Within HSE, H(i) in zinc-blende indium phosphide (spin magnetic moments of 1 and 0 μB in charge states 0 and -1, respectively, metastable in charge state 0) (remark: one charge is never the lowest (negative U)) is found to have a (0/-) acceptor level above the valence band of 0.53 eV and a (0/-) acceptor level below the conduction band of 0.82 eV.
the reaction RuO3(OH)* → RuO3* + OH* on Ru(10-15) was studied in harmonic transition-state theory on r2SCAN+rVV10//rev-vdW-DF2 (remark: the same calculation in rev-vdW-DF2 missed its lab check on barriers), where its log₁₀ of the forward rate constant kf (s⁻¹) at 200 °C equals 10.3, its log₁₀ of the forward rate constant kf (s⁻¹) at 300 °C equals 10.8, its log₁₀ of the forward rate constant kf (s⁻¹) at 400 °C equals 11.2 and its log₁₀(k_−1/s⁻¹), reverse step, per site with θ = 1 for each reacting adsorbate, T = 300 °C equals 4.4.
the gas-phase reaction Al(Me-amd)I2 → Al(CH3)I2 + CH3NCNCH3 (Me-amd: N,N'-dimethylacetamidinate) was studied in CCSD(T)//PBE0-D3(BJ) (remark: not checked against measurements), where its heat of reaction, ΔH, at 298 K equals 286.0 kJ mol⁻¹.
Within r2SCAN+rVV10, Pca2₁ HfO2 with La on 12.5% and Nb on 12.5% of the cation sites (stress-free, single Hf24La4Nb4O64 special quasirandom structure, collective polarization reversal through the Pbcm intermediate with oxygen crossing the cation planes) (remark: this method missed its lab check; real films switch at far lower fields) is found to have an intrinsic coercive field for forward switching, from the steepest slope of the energy path of 14.1 MV/cm and an Ec,int from the path's maximum slope, backward direction of 13.9 MV/cm.
Within HSE, Al(Pb) in orthorhombic PZO (4h lattice site, first shell of 8 O atoms, mean neighbour separation 2.73 Å) (remark: a lower state may be missing; a further charge may be stable; not checked against measurements) is found to have a highest stable charge state of 1 e.
An In atom (bonded to 5 O; 3.97 Å from the defect) at an O vacancy (charge +2; the missing O was bonded to 2 Ga and 1 Zn; nearest metals Ga at 2.3 Å, Ga at 2.8 Å, Zn at 3.4 Å and In at 4.0 Å) in amorphous InGaZnO4 of low density (5.24 g/cm³) was studied in r²SCAN (remark: not checked against measurements; a learned potential made the glass; without the cell's charged background, about 0.2 eV higher per unit of positive charge; with the core hole its sign may differ), where its initial-state ΔBE(In 1s) vs. the In mean in the defect-free film equals -0.22 eV and its defect-induced initial-state shift in the In 1s binding energy of the same atom equals 0.13 eV.
Within r2SCAN + Boltzmann transport with a constant mean free path, Sr2Pd3P3 (space group Immm, #71) (relaxed using the r2SCAN functional, a the shortest axis and c the longest) (remark: this method missed its lab check; so anisotropic that a polycrystal's value can lie far from the mean) is found to have a nH(295 K) from the magnitude of the mean Hall coefficient of 1.09 ×10²² cm⁻³ and a Hall mobility μH at 295 K per nanometer of mean free path of 2.08 cm² V⁻¹ s⁻¹.
the gas-phase dissociative electron attachment e⁻ + BuPO3H2 → CH3CH2CH2CH2P(O)OH + OH⁻ (parent molecule: butylphosphonic acid) was studied in B2GP-PLYP-D3(BJ)//ωB97X-D3(BJ) (remark: not checked against measurements), where its 0 K thermochemical limit for the reaction equals 3.30 eV.
gaseous tBuCOOH (name: pivalic acid) was studied in binary-encounter-Bethe (BEB) theory on Hartree-Fock orbitals with an ωB97M-V threshold (remark: not checked against measurements), where its electron-impact TICS at 100 eV equals 14.4 Å², its electron-impact TICS at 200 eV equals 11.9 Å², its electron-impact TICS at 500 eV equals 7.18 Å² and its electron-impact TICS at 1000 eV equals 4.40 Å².
Within r²SCAN, an O atom (bonded to 1 In and 3 Zn; 2.97 Å from the defect) at an O vacancy holding one H (charge +1; as H on metal; the missing O was bonded to 2 In and 2 Zn; nearest metals In at 2.1 Å, Zn at 2.2 Å, Zn at 2.6 Å, In at 2.6 Å and Zn at 3.3 Å) in amorphous indium zinc oxide with an atomic In:Zn ratio of 2:1 (remark: not checked against measurements; a learned potential made the glass; without the cell's charged background, about 0.2 eV higher per unit of positive charge; with the core hole its sign may differ) is found to have an initial-state ΔBE(O 1s) vs. the O mean in the defect-free film of -0.22 eV and a defect-induced initial-state shift in the O 1s binding energy of the same atom of 0.01 eV.
the gas-phase dissociation TiF4 → TiF3 + F was studied in r2SCAN-D4//ωB97X-D3(BJ) (remark: not checked against measurements), where its BDE at 0 K equals 6.01 eV.
Within r2SCAN+rVV10, a C atom (in C4F5; bonded to F and 2 C, and to Ir of the surface; one of 2 alike) of reacted hexafluorobutadiene (split into F (on Ir) and C4F5 (on Ir and O)) on Ir(111)-(2×2) with 0.25 ML of O in fcc sites (surface coverage 0.98 nm⁻²) (remark: other products may be lower) is found to have a r(C-F) of 1.36 Å, a minimum C–C bond length of 1.52 Å, a maximum bond distance r_max(C–C) of 1.55 Å, a carbon–iridium bond distance to the surface of 2.16 Å and a height along the surface normal, measured from the adsorbate-free slab's topmost heavy atom of 0.8 Å.
O interstitial in amorphous In-Ga-O (In:Ga = 1:5) (site whose q = 0 optimized structure is a peroxide, cation distances 1.89 Å (Ga) and 2.19 Å (In) for one O, 1.92 and 1.99 Å (both Ga) for the other) was studied in HSE06 (relaxed in HSE06) (remark: a learned potential made the glass; not checked against measurements, and a related check on crystals missed; the RPA puts such levels lower in energy; one site in one model), where its (0/2-) transition level below the conduction band equals 1.50 eV.
Within binary-encounter-Bethe (BEB) theory on Hartree-Fock orbitals with an ωB97M-V threshold, gaseous Ge(SH) (name: (sulfanyl)germanium) (remark: not checked against measurements) is found to have an electron-impact ionisation rate coefficient for Maxwellian electrons at kT = 2 eV of 8.4e-16 m³/s, an electron-impact ionisation rate coefficient for Maxwellian electrons at kT = 3 eV of 4.5e-15 m³/s, an electron-impact ionisation rate coefficient for Maxwellian electrons at kT = 5 eV of 2.1e-14 m³/s and an electron-impact ionisation rate coefficient for Maxwellian electrons at kT = 10 eV of 8.1e-14 m³/s.
Within binary-encounter-Bethe (BEB) theory on Hartree-Fock orbitals with an ωB97M-V threshold, gaseous AlH3(AsH3) (name: (arsine)trihydridoaluminium) (remark: not checked against measurements) is found to have an electron-impact TICS at 100 eV of 8.81 Å², an electron-impact TICS at 200 eV of 6.37 Å², an electron-impact TICS at 500 eV of 3.48 Å² and an electron-impact TICS at 1000 eV of 2.05 Å².
Within CCSD(T)//ωB97X-D3(BJ), the gas-phase ion-pair formation e⁻ + WF2(OH) → WF(OH)⁺ + F⁻ + e⁻ (remark: not checked against measurements; a ground state's spin is unsure) is found to have a 0 K thermochemical limit for the reaction of 9.57 eV.
the aqueous cleavage of the Si-O bond of Si(OH)3-OAs(OH)2 (a cluster model of arsenic-doped oxide) by F⁻ (3 further explicit waters, etchant at 1 mol/L, associative path) was studied in B3LYP-D4/C-PCM (remark: this method missed its lab check), where its increase in Gibbs energy at 25 °C across the pair of points setting the barrier in ωB97M-V equals 50.1 kJ mol⁻¹.
Within ωB97M-V//ωB97X-D3(BJ), the insertion AlH(CH3)2(g) + SiCl2(g) → AlH(SiCl2CH3)(CH3)(g) is found to have a reaction enthalpy ΔHr (298 K) of -139.3 kJ mol⁻¹, a Gibbs free energy change for the reaction at 100 °C and 1 bar of -80.0 kJ mol⁻¹, a Gibbs free energy change for the reaction at 200 °C and 1 bar of -63.5 kJ mol⁻¹, a Gibbs free energy change for the reaction at 300 °C and 1 bar of -47.1 kJ mol⁻¹ and a Gibbs free energy change for the reaction at 400 °C and 1 bar of -30.7 kJ mol⁻¹.
Within r2SCAN + T-matrix and Boltzmann transport, Ta(C) in 3C-silicon carbide (space group F-43m, #216) (defect charge +1, Ta in a relaxed off-site position, scattering by free carriers excluded, 1e20 defects per cm³) (remark: this method missed its lab check on dopants that give free carriers; may not be converged in the phonon mesh) is found to have a lattice thermal conductivity at room temperature with defect scattering from the mass difference only of 169 W/m·K.
A C atom (in CF; bonded to F, and to O and Al of the surface) of reacted CF2 (split into CF (on Al and O) and F (on Al)) on bare α-Al2O3(0001) (coverage 0.73 per nm²) was studied in r2SCAN ΔSCF on r2SCAN+rVV10 geometries (remark: its lab check passed, but had no case like this; other products may be lower; less sure, as electrons probably drifted into a level that the hole pulls down), where its C 1s XPS binding energy referred to the vacuum level of the surface before adsorption and calibrated to a single measured peak equals 293.77 eV.
Within HSE, Cl(P) in zinc-blende gallium phosphide (charge state +2) is found to have an isotropic on-site force constant of Cl of 2.4 eV/Å².
Within LC-ωPBE-D3(BJ)/SMD//B3LYP-D4, the aqueous cleavage of the Ga-O bond of Ga(OH)2(H2O)-OSn(OH)3 (a cluster model of an oxide of In, Ga, Zn or Sn, such as IGZO or ITO) by HF2⁻ (3 additional explicit waters, etchant concentration 1 mol/L, via initial coordination of the entering group to the metal) (remark: this method missed its lab check; the metal has fewer neighbors than in many solids, so may react far more easily than its film; the metal may hold too few waters; ωB97M-V's barriers on metals are below measured ones; forms with a further bridge, which can be much lower, were left out) is found to have a free energy of activation ΔG_act (25 °C, max. rise from reactants or any prior minimum) of 18.8 kJ mol⁻¹ and a base-10 logarithm of the per-bond Eyring rate in s⁻¹ at 25 °C and an etchant concentration of 1 mol L⁻¹ of 9.5.
Bi(Si) in beta-silicon nitride (spin magnetic moments of 1 and 0 μB in charge states 0 and -1, respectively, metastable in charge state 0) was studied in DD-r2SCAN (remark: it has rearranged away from the named sites; one charge is never the lowest (negative U); such barriers missed their lab check, and real ones can be far lower), where its ΔEb for h⁺ capture (Marcus), initial charge state -1 equals 0.49 eV.
Within rev-vdW-DF2, N(CH3)3 on Al/Sc-terminated Al3Sc(111) is found to have a nearest-neighbour N_ads–Sc_surf distance of 2.50 Å and an internal C-N bond length of the adsorbate of 1.48 Å.
Within LAK on r2SCAN geometries, an O atom (bonded to 3 In; 2.89 Å from the defect) at interstitial H (charge -1; as H on metal; nearest metals In at 1.8 Å, Ga at 1.9 Å, Zn at 3.3 Å, In at 3.4 Å and In at 3.4 Å) in amorphous 2:2:1 indium-gallium-zinc oxide (remark: such values missed their lab check; a learned potential made the glass; usually not the lowest form at this charge; includes a lasting rearrangement of the glass) is found to have a ¹⁷O QCC (C_Q) of 3.36 MHz.
An In atom (bonded to 6 O; 3.49 Å from the defect) at an O vacancy holding two H (charge 0; as two H on metals; the missing O was bonded to 4 In; nearest metals In at 2.0 Å, In at 2.2 Å, In at 2.3 Å, In at 2.6 Å and In at 3.7 Å) in In2O3 in the amorphous phase was studied in r²SCAN (remark: such values missed their lab check, which had only other elements; a learned potential made the glass), where its ¹¹⁵In NQCC (C_Q) equals -181 MHz and its quadrupolar asymmetry parameter ηQ equals 0.64.
Within HSE06-D3(BJ)//r2SCAN+rVV10, the reaction Zr* + SnCl4(g) → [1 Sn in Zr's place]* + ZrCl4(g) at a top Zr atom (originally bonded to 6 O) on bare monoclinic ZrO2(-111) (1.33 nm² cell) (remark: not checked against measurements) is found to have a ΔE_conv of 2.04 eV.
the gas-phase reaction Ni(PMe3)3 → Ni(PMe3)2 + PMe3 was studied in PBE0-D3(BJ), where its Ni-P internuclear distance to the outgoing ligand in the undissociated reactant equals 2.112 Å, its total Wiberg-Mayer bond order to the leaving ligand equals 0.51, its relaxed stretching force constant of the bond being broken equals 171 N/m, its sum of Bader atomic charges over the leaving ligand in the reactant equals 0.03 e and its non-ZPE-corrected dissociation energy to fragments in their unrelaxed geometries equals 186 kJ mol⁻¹.
Ba interstitial in hydrogenated amorphous silicon carbonitride (a-SiCN:H, 39 at.% H) (mean over the most stable site of each cell) was studied in r2SCAN+rVV10 on r2SCAN geometries (remark: not checked against measurements; the glass is a bond-switching model), where its (2+/0) transition level above the valence band equals 1.55 eV.
Within HSE, Zr3Ga5 (space group Cmcm, #63) (r2SCAN-optimized geometry with lattice parameters b < a < c) is found to have a Fermi velocity averaged over the Fermi surface of 5.43 ×10⁵ m/s.
[PtCl5(H2O)]- in aqueous media (octahedrally coordinated, singlet spin state) was studied in B3LYP-D4/C-PCM with no outer waters, where its harmonic wavenumber of the highest-frequency mode equals 3735 cm-1.
Within B2GP-PLYP-D3(BJ)//ωB97X-D3(BJ), gaseous GeClBr3 (name: tribromochlorogermane) (remark: not checked against measurements) is found to have an adiabatic ionization potential of 10.36 eV, a vertical electron affinity of 1.12 eV, an adiabatic electron affinity (AEA) of 2.16 eV and a vertical detachment energy of the anion of 3.36 eV.